1. Hf3ZrS8, atomically thin sheet: HSE06 hybrid DFT calculated largest energy gap near the Fermi level 2.070 eV, calculated E_gap (HOMO-LUMO) 2.070 eV
2. CoPd2NiGe8 (space group C2, no. 5): PET-OMat-S (machine-learned potential) ΔEf -0.17 eV/atom
3. α-polonium, (111) face, 11.4 Å thick layer: DFT (PBEsol) (remark: doubtful) electronic DOS in a window of about ±0.2 eV centered on the Fermi energy 0.928 states/eV per atom
4. Sr4Cu3Ga (space group Pmm2), neutral Sr vacancy (next to 6 Cu, 1 Ga and 6 Sr), 32-atom cell, from the pure elements: vdW-DF2 (remark: doubtful: it includes the strain energy of another functional's geometry) energy of formation 1.63 eV
5. Be3CdZn3S7 (space group R3m, no. 160), neutral Be vacancy (VBe) (site 1 of 3), 42 atoms per supercell: r2SCAN meta-GGA mean radial shift ⟨Δr⟩ of the defect's first neighbours (negative if inward) 0.184 Å, maximum host-atom displacement 0.296 Å
6. Ba2Sr4Bi3O2 (space group I4/mmm), (101) surface, 9.9 Å film: DFT (PBEsol) electronic DOS in a window of about ±0.2 eV centered on the Fermi energy 0.703 states/eV per atom
7. Fe3Pt2Ni3 (space group P4mm, no. 99), Ru-on-Fe substitution (RuFe) (next to 6 Fe, 2 Ni and 4 Pt), 1 out of 12: MACE-MPA-0 (machine-learned potential) ΔE_sub 0.57 eV
8. TiSnSSe3 (space group Pm, no. 6), atomically thin sheet, 1 monolayer: rev-vdW-DF2 ΔEf -0.67 eV/atom
9. Ba2In3Ga4Sn (space group P-4m2, no. 115), neutral Ga self-interstitial (Ga_i), 30-atom host supercell, chemical potentials taken from the elemental phases: HSE06 hybrid DFT (remark: doubtful: it includes the strain energy of another functional's geometry) energy of formation 1.77 eV
10. Ti2Ag (space group I4/mmm), Hf substituting for Ag, 1 in 9: r2SCAN meta-GGA electronic DOS in a window of about ±0.4 eV centered on the Fermi energy 0.821 states/eV per atom
11. Sr7Ag3 (space group P63mc), Au substituting for Ag, 1 in 12: optPBE-vdW (remark: doubtful: it includes the strain energy of another functional's geometry) ΔE_sub -1.13 eV
12. BaSr3Ni2H8 (space group Amm2): DFT (PBEsol) cell volume per atom 14.4 Å³/atom
13. Mg2TiIr5B2 (space group P4/mbm, no. 127), Cu-on-Ir substitution (CuIr) (4-fold site), 1 out of 20: r²SCAN+SOC (remark: doubtful: it includes the strain energy of another functional's geometry) ΔE_sub 1.20 eV
14. cobalt(III) phosphate (space group Pnma, no. 62), As-on-P substitution (AsP), 25% As doping: HSE06 hybrid DFT (remark: not the ground state) a 9.698 Å, lattice parameter b 5.903 Å, c 4.856 Å, average distance from the dopant site to its 4 nearest neighbors 1.679 Å, change in average atomic volume 2.049 %
15. Zr4GeP2 (space group P21/m, no. 11), neutral Zr vacancy (VZr) (next to 2 Ge and 2 P), 28 atoms per supercell: optB88-vdW electronic DOS in a window of about ±0.4 eV centered on the Fermi energy 0.567 states/eV per atom
16. CaCu2Al2 (space group P4/nmm), neutral N interstitial, 30-atom cell, from the pure elements: r2SCAN meta-GGA energy of formation -0.48 eV
17. zinc molybdate (space group P2/c, no. 13), Se-on-Zn substitution (SeZn), 1 out of 4: BEEF-vdW (remark: doubtful: the run may have ended in a false, metastable or unconverged electronic or spin state) total spin moment ms of the cell 0.026 μ_B
18. Sr2Cu (space group I4/mcm, no. 140), (101) face, 10.3 Å thick layer: r2SCAN meta-GGA surface energy σ 0.39 J m-2
19. FeCo3Ni3 (space group P63/m, no. 176), neutral Fe on the Ni site (FeNi), 28-atom host supercell, chemical potentials taken from the elemental phases: MACE-MPA-0 (machine-learned potential) energy of formation 0.24 eV
20. PdSeICl (space group P-1, no. 2), atomically thin sheet, 2L: HSEsol (remark: doubtful: the cells may differ in a second way, such as a distortion that only some of them made, so their differences needn't come from the stated change) ionization energy 6.40 eV
21. Co3Cu (space group R-3m, no. 166), (11-20) face, 6.1 Å thick layer: DFT (PBEsol) total magnetic moment per atom 1.30 μB/atom
22. Ag5In2Sn (space group Pmmm), neutral Ag vacancy (site 3 of 4), 32-atom cell, from the pure elements: r2SCAN meta-GGA energy of formation 0.34 eV
23. V2Au3 (space group P4/nmm, no. 129), In-on-Au substitution (In_Au) (site 2 of 3), 1 out of 24: MACE-MPA-0 (machine-learned potential) (remark: not the ground state) ΔE_sub 0.43 eV
24. Ti3MoC4 (space group R-3m, no. 166), neutral Mo vacancy (VMo), 32 atoms per supercell: HSE06 hybrid DFT electronic DOS in a window of about ±0.4 eV centered on the Fermi energy 0.177 states/eV per atom